First-principles data

W4S5Te3 in Pm (at 2 GPa) was studied in PBE+D3(BJ), where its unit-cell edge length a equals 5.618 Å, its b lattice parameter equals 3.253 Å, its unit-cell parameter c equals 12.62 Å, its ρ equals 9.202 g/cc, its mean nearest-neighbour (NN) spacing equals 2.482 Å and its shortest W–neighbor distance in the first coordination shell equals 2.386 Å.
WVS4 in P-6m2 was studied in PBE+D3(BJ), where its unit-cell edge length a equals 3.146 Å, its unit-cell parameter c equals 11.85 Å, its ρ equals 5.935 g/cc, its mean nearest-neighbour (NN) spacing equals 2.373 Å, its shortest V–neighbor distance in the first coordination shell equals 2.342 Å and its longest V–X distance (X = first-shell neighbor) equals 2.342 Å.